GGA-PBEsol gives Pd substituting for Co in La6IrCo [R-3] (1 in 4) a density of states N(E) averaged over approximately E_F ± 0.4 eV of 1.183 states/eV per atom.

r²SCAN gives a Pb atom occupying an In lattice site (Pb_In) (12-fold site) in CaPt2In7 [Fmmm, No. 69] (1 of 21 replaced) a density of states N(E) averaged over approximately E_F ± 0.4 eV of 0.335 states/eV per atom.

DFT-LDA gives Sc5CSe4 [I4/m, No. 87] a density of states N(E) averaged over approximately E_F ± 0.4 eV of 0.483 states/eV per atom.

HSE gives a Sr atom occupying a Ca lattice site (Sr_Ca) in Ca2RhIn3 [R-3m, No. 166] (1 of 8 replaced) a density of states N(E) averaged over approximately E_F ± 0.4 eV of 0.408 states/eV per atom.

OFR2 gives a neutral Pd monovacancy (V_Pd) (next to 6 Nb and 6 Pd) in Nb4Pd5 [I4/mmm, No. 139] (calculated in a cell of 27 atoms) a density of states N(E) averaged over approximately E_F ± 0.4 eV of 0.841 states/eV per atom.

HSE predicts that a C atom occupying an O lattice site (C_O) (5-fold site) in Ti4O5 [I4/m, No. 87] (1 of 20 replaced) has a density of states N(E) averaged over approximately E_F ± 0.4 eV of 0.242 states/eV per atom.

r²SCAN predicts that a Li atom occupying a Co lattice site (Li_Co) in L21 MnCo2Sn (x_Li = 12.5%) has a density of states N(E) averaged over approximately E_F ± 0.4 eV of 0.432 states/eV per atom, an electron spin polarization in an energy window around E_F of -1.77 %, a total spin magnetic moment of the cell of 21.05 Bohr magnetons and a largest atomic spin magnetic moment of 3.582 Bohr magnetons.

GGA-PBEsol predicts that Ti4RhBi2 [C2/c, No. 15] (remark: doubtful: the average over energy may be far from the value at the Fermi level itself, and can even change the other way) has a density of states N(E) averaged over approximately E_F ± 0.4 eV of 1.051 states/eV per atom.

r2SCAN-L predicts that a neutral O interstitial defect (O_i) in Cr2Ir [Fd-3m, No. 227] (calculated in a cell of 24 atoms) has a density of states N(E) averaged over approximately E_F ± 0.4 eV of 0.777 states/eV per atom.

AM05 gives Zr3S [Cmcm] a density of states N(E) averaged over approximately E_F ± 0.4 eV of 0.752 states/eV per atom.

HSE03 gives a neutral Pt-on-Sn antisite defect (Pt_Sn) in Pt6AgSn [P4/mmm, No. 123] (calculated in a cell of 32 atoms) a density of states N(E) averaged over approximately E_F ± 0.4 eV of 0.743 states/eV per atom.

HSE predicts that a Si atom occupying an In lattice site (Si_In) in PtIn2 [Fm-3m, No. 225] (1 of 16 replaced) has a density of states N(E) averaged over approximately E_F ± 0.4 eV of 0.361 states/eV per atom.